PBE0-D3(BJ) gives the gas-phase reaction PH2Me → PH2 + Me a P-C internuclear distance to the outgoing ligand in the undissociated reactant of 1.850 Å, a Σ(Wiberg-Mayer bond orders) to the leaving ligand of 1.01, a relaxed force constant of the bond that breaks of 281 N/m, a Q_Bader(L), L = leaving ligand, reactant geometry of -0.46 e and a ΔE_elec for dissociation into unrelaxed fragments of 349 kJ mol⁻¹.

PBE0-D3(BJ) predicts that the gas-phase reaction PMe2Ph → PMe2 + Ph has a P-C internuclear distance to the outgoing ligand in the undissociated reactant of 1.829 Å, a Σ(Wiberg-Mayer bond orders) to the leaving ligand of 0.96, a relaxed force constant of the bond that breaks of 299 N/m, a Q_Bader(L), L = leaving ligand, reactant geometry of -0.58 e and a ΔE_elec for dissociation into unrelaxed fragments of 367 kJ mol⁻¹.